Computed values

| compound | system | functional | remark | result |
|---|---|---|---|---|
| bond-breaking step MoOCl4* → MoCl4* + oxygen adatom on molybdenum (110) with a preadsorbed NH density of 5.3 nm⁻² | 1.12 nm² cell | RPBE//rev-vdW-DF2 | the layer rearranges into a higher form than its reference, and a lower one may exist; a pose with a barely broken bond is lower; an adsorbed state may be short-lived; it may split as it lands | E_TS − E_IS, with the adsorbed reactant as initial state 0.13 eV |
| reaction RhCp(CO)2* → Rh(cyclo[CCHCHCHCH])(CO)2* + H* on Rh(111) | - | RPBE//rev-vdW-DF2 | it probably has a faster way to split | E_TS − E_IS, with the adsorbed reactant as initial state 1.17 eV; saddle-point energy with respect to the gaseous reactant -0.25 eV |